Calculated properties

gaseous GeH(NH2), name: amidohydridogermanium by B2GP-PLYP-D3(BJ)//ωB97X-D3(BJ) (remark: not checked against measurements) -> vertical IP 9.03 eV, adiabatic IP 8.65 eV, adiabatic EA 0.10 eV, first VDE of the corresponding monoanion 0.35 eV
thermal ALD of TaSi2 on Si-terminated TaSi2(10-12) from TaCl5, then Si3H8, doses: 10 Pa for 2 s then 100 Pa for 10 s, with 5 s purges by a mean-field microkinetic model on r²SCAN+rVV10//rev-vdW-DF2 (worse than guessing on published processes) (remark: this model missed its lab check; some by-products' volatility is assumed; saturation is unsure, as dense layers rebuild the surface; no growth of TaSi2; that may be false, as this functional puts deposition too far uphill) -> net growth per cycle (GPC) of Si at 400 °C 0.18 atoms/nm², net growth per cycle (GPC) of Ta at 400 °C 0.088 atoms/nm²
hydrogenated amorphous silicon nitride (a-SiN:H, 20 at.% H, Si₄₄N₆₂H₂₆ supercell), one triplet O2 molecule, in the transition state at the diffusion bottleneck of one model cell, within a ring of 8 silicon and 8 nitrogen atoms, centred 1.37 Å from the nearest atom of the undistorted glass, with a closest contact of 1.90 Å between O and H by r²SCAN+rVV10 (remark: the glass is a bond-switching model; the search can miss sites where the gas takes an electron or reacts; for the intact gas, which may also react with the glass) -> q_Bader(molecule) -0.21 e, molecular spin population as a fraction of that of the isolated molecule 0.90, intramolecular bond distance 1.243 Å, maximum displacement d_max of any glass atom 0.71 Å, energy cost of deforming the glass 0.47 eV
wet-etch step in which aqueous F⁻ breaks the Si-O bond of SiF₃-OGe(OH)₃ (cluster model for SiGe oxide), with 3 extra explicit water molecules and 1 M etchant, via an associative route by LC-ωPBE-D3(BJ)/SMD//B3LYP-D4 (remark: this method missed its lab check; no saddle was found, so a constrained structure stands in for it; in ωB97M-V/SMD it lies below a neighboring minimum, so is no barrier from that side) -> Gibbs free energy of the first transition state (Si-F bond formation) relative to the separated reactants at 25 °C 15.8 kJ mol⁻¹
the gas-phase reaction Ge(CH2tBu)Cl3 → GeCl3 + CH2tBu by PBE0-D3(BJ) -> bond dissociation energy at 298 K (as an enthalpy) 308.2 kJ mol⁻¹, ΔS_rxn at 298 K and 1 bar 200 J/(mol K)
p(2×2) asymmetric-dimer structure of clean Si(100), GeCl4 adsorbed, 1.18 nm² supercell by transition-state theory on rev-vdW-DF2//r²SCAN+rVV10 (remark: this method missed its lab check on desorption; a lower, reacted state exists) -> Arrhenius desorption activation energy of the intact molecule at 250 °C 0.35 eV, log10 of the rate coefficient for molecular desorption in s⁻¹ at 150 °C 11.5, log10 of the rate coefficient for molecular desorption in s⁻¹ at 250 °C 12.3, log10 of the rate coefficient for molecular desorption in s⁻¹ at 350 °C 12.8
vanadium carbide (space group Fm3̄m, #225), interstitial H diffusion, at the top of the highest barrier on the 3D diffusion pathway, 2 C and 2 V neighboring H by DFT-r2SCAN (remark: run without spin, though r2SCAN would give the crystal moments) -> H Bader charge 0.04 e, volume of the H atom's Bader basin 1.9 Å^3
amorphous oxide with a metal composition of In:Ga:Zn = 1:2:1, O atom (bonded to 2 In and 1 Ga; 3.04 Å from the defect) at an O vacancy holding one H (charge +1; as H on metal; the missing O was bonded to 2 In and 1 Ga; nearest metals In at 2.0 Å, In at 2.1 Å, Ga at 3.0 Å, In at 3.3 Å and Zn at 3.3 Å) by HSE06 on r²SCAN geometries (remark: such values missed their lab check; a learned potential made the glass) -> ¹⁷O quadrupolar coupling constant C_Q 5.79 MHz